Calculations on ThOHCl [R-3m, no. 166] with LDA (remark: doubtful: it includes the strain energy of another functional's geometry) yield a heat of formation of -2.61 eV per atom.